[r2SCAN molecular dynamics] initially clean Ge(100)-p(2×2) (asymmetric dimers) with 6.3 F/nm² added, recoil ejection of GeF from the surface, 6.209 eV center-of-mass recoil of GeF along the outward normal, with its Ge atom 1.64 Å below the highest atom and 3 Ge-Ge bonds to the substrate, cell area 1.28 nm², T = 0 K, one trajectory: E_kin,⊥(GeF) at t = 15.37 fs = 5.38 eV, E_kin,⊥(GeF) at t = 31.95 fs = 3.74 eV, E_kin,⊥(GeF) at t = 50.79 fs = 2.69 eV, E_kin,⊥(GeF) at t = 73.67 fs = 2.21 eV, E_kin,⊥(GeF) at t = 96.55 fs = 1.81 eV, E_kin,⊥(GeF) at t = 122.71 fs = 1.40 eV